With r2SCAN+rVV10, we obtain for rutile TiO2 ((101) film at +0.5% biaxial strain, space group P1, the ideal rutile cell's axes) (remark: this method missed its lab check; its symmetry isn't settled; r2SCAN+rVV10 missed a lab check of how strain shifts anatase's soft mode; undoped rutile TiO2 comes out much too soft) a frequency of the soft mode polarized along a of 88 cm⁻¹, a soft TO mode frequency for E ∥ b of 99 cm⁻¹, a soft-mode wavenumber along c of 87 cm⁻¹, a fraction of the a-axis ionic permittivity due to the soft mode of 0.32, a relative contribution of the soft mode to the lattice dielectric constant along b of 0.90 and a soft-mode fraction of the ionic dielectric constant along c of 0.14. Calculations on a C atom (in C9H17N2Zr; bonded to 3 H and N; one of 4 alike) of reacted ZrCp(NMe2)3 (split into C9H17N2Zr (on Mo and O) and C2H6N (on Mo)) on p(2×1)-O/Mo(110) (0.5 ML, threefold hollow) (coverage 0.89 per nm²) with r2SCAN on r2SCAN+rVV10 geometries (remark: other products may be lower) yield a Bader charge on C in the ground state of 0.31 e, a Q_Bader of C (final state, incl. core-hole charge) of -0.78 e, a ΔN_Bader of the adsorbate (core-hole state minus ground state, overestimates charge transfer) of 0.47 and a range of initial-state C 1s core-level shifts among like atoms (max − min) of 0.26 eV.